- RbY10O10 in I4/mmm: r²SCAN+rVV10 computed Eg 0.00 eV
- tetragonal Zr₂GeSiTe₂ in #115: PBEsol bulk elastic modulus 72 GPa